[HISS] orthorhombic In2PdZr(001) surface [Cmcm], 3.5 Å film: work function φ = 3.99 eV
[GGA-PBEsol] orthorhombic PdTiSi(001) surface [Pnma], 3.7 Å film: work function φ = 3.89 eV
[GGA-PBEsol] tetragonal Ca4Sb2N(100) surface [I4/mmm], 11.8 Å film: work function φ = 3.65 eV
[GGA-PBEsol] L12 Rh3Ta(111) surface, 11.1 Å film: work function φ = 5.07 eV
[r²SCAN+D3(BJ)+SOC] cubic Ti6CSb2(111) surface [Fm-3m], 19.1 Å film: work function φ = 4.01 eV
[GGA-PBEsol] tetragonal GaZn2Y3(110) surface [P4/mmm], 9.9 Å film: work function φ = 3.62 eV
[r²SCAN] Hf2RuSi2 [P4/mbm], (100) surface, 15.6 Å film: work function φ = 4.15 eV
[r²SCAN] orthorhombic ordered Ta0.5Nb1.5C(010) surface [Pmn21], 10.9 Å film: work function φ = 3.28 eV
[HSE] monoclinic Sn6AsTe3S2(010) surface [C2/m], 12.7 Å film: work function φ = 4.68 eV
[GGA-PBEsol] AlB2-type BaGa2 [P6/mmm], (11-20) surface, 17.5 Å film: work function φ = 3.17 eV
[HISS] orthorhombic MoNb3CN2(100) surface [Immm], 4.4 Å film (remark: doubtful): work function φ = 3.10 eV
[HISS] Li2CuSn2, (001) film, about 10 Å thick, with In for the outermost Li: work function φ = 4.44 eV
[BEEF-vdW] InAu2Th, slab cut parallel to the (110) plane, about 12 Å thick, with Pd for the outermost Au: work function φ = 3.53 eV
[GGA-PBEsol] CuSc2S, slab cut parallel to the (110) plane, about 10 Å thick (on the ordered crystal's own axes), with Al for the outermost Sc: work function φ = 3.86 eV
[HSEsol] monoclinic Hf6C5O(010) surface [C2/m], 14.6 Å film: work function φ = 3.67 eV
[optPBE-vdW] tetragonal CuPtZr4(100) surface [I422], 13.3 Å film: work function φ = 3.48 eV
[GGA-PBEsol] tetragonal ordered Zr0.2Ti0.8Fe(110) surface [P4/mmm], 6.3 Å film: work function φ = 4.43 eV
[DFT-LDA] YGa3Al2 [P-3m1], (10-10) surface, 7.8 Å film: work function φ = 4.49 eV
[HISS] orthorhombic Pt5Ti(100) surface [Cmmm], 9.7 Å film: work function φ = 5.11 eV
[r²SCAN] MgScRhPd, (110) film, about 11 Å thick, with Li for the outermost Mg: work function φ = 3.92 eV
[GGA-PBEsol] hexagonal VTaB4(11-20) surface [P6/mmm], 9.1 Å film: work function φ = 5.01 eV
[GGA-PBEsol] LaAgSb2 [P4/nmm], (100) surface, 6.6 Å film: work function φ = 4.12 eV
[GGA-PBEsol] orthorhombic CoRu5Sc6(001) surface [Immm], 6.7 Å film: work function φ = 4.34 eV
[r²SCAN] MgSnP, (100) film, about 9 Å thick (on the ordered crystal's own axes), with Cd for the outermost Mg: work function φ = 4.00 eV